At the DFT-HSE06 level, the complex formed by a B dopant on an Al site and a Li dopant on an Al site in AlN (aluminum nitride) (charge -1, spin 1/2, about C1 symmetry, nucleus: N with 1 B at 1.67 Å and 3 Al at 1.93 to 1.94 Å, 2.5 Å from the atom with the most spin) shows an isotropic ¹⁴N hyperfine coupling a of 15.0 MHz, an axial ¹⁴N hyperfine coupling b (A∥ = a + 2b) of 4.78 MHz, a quadrupole coupling eQVzz/h of ¹⁴N of 1.54 MHz, a field-gradient asymmetry η of 0.23, a net spin on the atom (in its Voronoi cell) of 0.087 electrons and a net s spin on the atom (in its PAW sphere) of 0.006 electrons.
According to r2SCAN on HSE06 geometries, Pd on Ga's site in wurtzite GaN (space group P63mc) (charge 0, spin 3/2, about C3v symmetry, nucleus: N with 4 Ga at 1.94 to 1.95 Å, 4.92 Å from the atom with the most spin, mean of 6 alike) (remark: in a test radical the isotropic part was over 25% off the all-electron value) has an isotropic ¹⁴N hyperfine coupling a of 1.32 MHz and an axial ¹⁴N hyperfine coupling b (A∥ = a + 2b) of 0.36 MHz.
According to DD-PBE0 on HSE06 geometries, the complex formed by a C dopant on a B site and a vacancy on the B sublattice in c-BN (charge -1, spin 1/2, about Cs symmetry, nucleus: N with 3 B at 1.47 to 1.48 Å, 2.75 Å from the atom with the most spin, mean of 2 alike) has an isotropic ¹⁴N hyperfine coupling a of 10.7 MHz, an axial ¹⁴N hyperfine coupling b (A∥ = a + 2b) of 4.67 MHz, a quadrupole coupling eQVzz/h of ¹⁴N of -2.72 MHz and a net spin on the atom (in its Voronoi cell) of 0.082 electrons.
According to DD-PBE0 on HSE06 geometries, the complex formed by a B dopant on a Si site and a Mg dopant on a Si site in beta-Si3N4 (space group P63/m, No. 176) (charge -2, spin 1/2, about Cs symmetry, nucleus: N with 3 Si at 1.72 to 1.76 Å, 2.87 Å from the atom with the most spin, mean of 2 alike) has an isotropic ¹⁴N hyperfine coupling a of 3.54 MHz, an axial ¹⁴N hyperfine coupling b (A∥ = a + 2b) of 2.84 MHz, a quadrupole coupling eQVzz/h of ¹⁴N of -1.88 MHz and a net spin on the atom (in its Voronoi cell) of 0.047 electrons.